silicon, complex of substitutional platinum and substitutional arsenic, charge 0, spin 1/2, about Cs symmetry, nucleus: Pt with 3 Si at 2.31 to 2.33 Å and 1 As at 2.43 Å, part of the defect and with the most spin
functional: PBEsol on HSE06 geometries
remark: transition-metal guests' couplings missed their lab check; much of the isotropic part may be the PAW potential's error; the orbital term is left out, and may be large
isotropic ¹⁹⁵Pt hyperfine coupling a: -95.2 MHz